First-principles data

Within PBEsol+U, V₂WO₈ (space group No. 1) (Cm-type order, 50% pairs of dissimilar atoms) (remark: doubtful: it includes the strain energy of another functional's geometry) is found to have a ΔE relative to the Cm ordered structure (20% unlike pairs) of 38.06 meV/atom.